First-principles data

Within PBE+D3(BJ), MoWS<sub>2</sub>Te<sub>2</sub> (#8) is found to have a softest optical mode frequency at q = 0 (negative if unstable) of 97.15 cm-1. Within SevenNet-l3i5 (machine-learned potential), MoNbB<sub>4</sub> (#191) is found to have a softest optical mode frequency at q = 0 (negative if unstable) of 92.97 cm-1. Sn<sub>2</sub>CdAu (#164) was studied in PBEsol, where its softest optical mode frequency at q = 0 (negative if unstable) equals 56.93 cm-1. TiTaNbMo3 (Cmm2) was studied in PET-OMat-S (machine-learned potential), where its softest optical mode frequency at q = 0 (negative if unstable) equals 50.92 cm-1.